Simulation summary

At the HSE06+D3(BJ) level, HfSn<sub>3</sub>Se<sub>8</sub> [#164] shows a calculated minimum direct band gap of 0.962 eV.
According to SevenNet-0 (machine-learned potential), CaPbSeS [P4mm] (remark: without LO-TO splitting) has an ω<sub>max</sub>(Γ) of 215 1/cm.
At the PET-OMat-S (machine-learned potential) level, Ti3Rh6Fe2Ni [C2/m] (remark: without LO-TO splitting) shows an ω<sub>max</sub>(Γ) of 252 1/cm.
According to SevenNet-l3i5 (machine-learned potential), WCrSi<sub>4</sub>C<sub>6</sub> [#156] (+2.4% biaxial strain in (0001), no Poisson relaxation) has an E<sub>strained</sub> − E<sub>unstrained</sub> of 17.55 meV atom⁻¹ and an average in-plane stress (σ<sub>xx</sub> + σ<sub>yy</sub>)/2 (tensile > 0) of 10.04 GPa.
According to LDA, Sc2TiAs3 [P-3m1] has an electronic DOS in a window of about ±0.2 eV centered on the Fermi energy of 0.432 states/eV per atom.
According to PET-OMat-S (machine-learned potential), Sc3RuCoAl3Ga [Pm] (Pm order with 33% unlike pairs) has an E − E(P-6 ordering) of 48.66 meV atom⁻¹.
According to LDA, PdNb<sub>2</sub>O<sub>6</sub> [#12] (remark: doubtful: a missing or small moment may come from starting with too little spin, or none) has a calculated minimum direct band gap of 0.245 eV.
At the r2SCAN+D3(BJ) level, HfSnS<sub>2</sub>Se<sub>2</sub> [#10] shows an electronic DOS in a window of about ±0.2 eV centered on the Fermi energy of 0.088 states/eV per atom, a G<sub>VRH</sub> of 20.20 GPa, a Young's modulus E in the Hill approximation of 50.55 GPa and a Poisson's ratio (Voigt–Reuss–Hill average) of 0.252.
At the r2SCAN level, MgPd2Ag [P4/mmm] shows a Θ<sub>D</sub> (elastic) of 289.8 K.
At the PBEsol level, SrGeF [#166] shows a C<sub>13</sub> of 33.93 GPa, a C<sub>33</sub> of 95.46 GPa, a C<sub>44</sub> of 40.39 GPa, a Poisson's ratio (Voigt–Reuss–Hill average) of 0.247, a polycrystalline P-wave velocity of 4.723 km/s and a S-wave velocity of the polycrystalline material of 2.738 km/s.
At the r2SCAN+D3(BJ) level, Hf<sub>2</sub>Zr<sub>2</sub>NbS<sub>10</sub> [#156] (at a pressure of 1 GPa) shows a volume change of -2.679 %.
According to r2SCAN, HfZrIr<sub>2</sub>Co<sub>2</sub>Tl<sub>2</sub> [#115] has a bulk modulus B<sub>0</sub> of 169 GPa.
At the rVV10 level, C9H5N [P-1] (at 1.5 GPa) (remark: doubtful) shows a conduction-band effective mass of 2.64 m_e.
At the MACE-MPA-0 (machine-learned potential) level, MgSnCSe [Amm2] shows a S-wave velocity of the polycrystalline material of 2.478 km/s and a Θ<sub>D</sub> (elastic) of 300.1 K.
According to r2SCAN-L, TiAu<sub>2</sub>Zn [#123] (in the unit cell of TiAu<sub>2</sub>Al) has an electronic DOS in a window of about ±0.2 eV centered on the Fermi energy of 0.544 states/eV per atom, an average Fermi velocity of 5.507 10⁵ m/s, a spin polarization near E<sub>F</sub> of 33.02 % and a maximum local spin moment of 0.787 μ_B.
According to mBEEF, La<sub>5</sub>CSe<sub>4</sub> [#79] has an electronic DOS in a window of about ±0.2 eV centered on the Fermi energy of 0.526 states/eV per atom.
At the HSE06+D3(BJ) level, C<sub>18</sub>H<sub>10</sub>S<sub>4</sub> [#2] shows a calculated minimum direct band gap of 1.540 eV and a directional harmonic mean hole mass ⟨1/m<sub>h</sub>*⟩⁻¹ of 1.461 m_e.
At the PBEsol level, PdNi<sub>6</sub>Co<sub>3</sub>Sn<sub>2</sub> [#164] shows a V/N of 12.3 A^3/atom.
At the SCAN level, NiRh2Ti3 [P-3m1] (remark: doubtful: it includes the strain energy of another functional's geometry) shows an E<sub>form</sub> of -0.71 eV/atom.
At the r2SCAN level, Ba<sub>2</sub>ScBiNb<sub>2</sub>O<sub>9</sub> [#65] shows a V/N of 13.9 A^3/atom.
According to r2SCAN, WNi5Al4 [P4/mmm] (on the lattice of WIr5Al4) has a calculated E<sub>g</sub> of 0.00 eV.
At the PBEsol level, GeTiO3 [Pm-3m] (remark: without LO-TO splitting) shows an ω<sub>max</sub>(Γ) of 584 1/cm.
According to SOGGA11, CuGe<sub>2</sub>SSe<sub>2</sub> [#44] has a V/N of 18.2 A^3/atom.
According to HSE12s, YCu<sub>2</sub>Sn<sub>2</sub> [#129] ((001) biaxial strain, ε = -1%) has a V/N of 20.3 A^3/atom.